rev-vdW-DF2 predicts that a sheet of Sc₂Se₃ (bilayer, parallel stacking, Se above subsurface Se) has an electron affinity (EA) of 5.13 eV.

LDA predicts that a sheet of PbAt₂ (2L, θ = 180°, At aligned over a deeper At atom) has an electron affinity (EA) of 4.27 eV.

MS-B86bl predicts that a sheet of BSe (double layer, interlayer rotation 180°, Se–Se eclipsed across the interface) has an electron affinity (EA) of 2.73 eV.

LDA predicts that a sheet of PbZnSeTe (double layer, interlayer rotation 180°, Se at the Te top site) (remark: doubtful) has an electron affinity (EA) of 4.64 eV.

HSE06 predicts that a sheet of SnAt₂ (parallel bilayer, At-on-At stacking) has an electron affinity (EA) of 3.73 eV.

rev-vdW-DF2 predicts that a sheet of CdBr₂ (double layer, interlayer rotation 180°, Br at the Cd top site) has an electron affinity (EA) of 4.43 eV.

r2SCAN+D3(BJ) gives a sheet of LuOBr an electron affinity (EA) of 3.19 eV.

r2SCAN+rVV10 predicts that a sheet of Sb₂S₂Te has an electron affinity (EA) of 4.82 eV.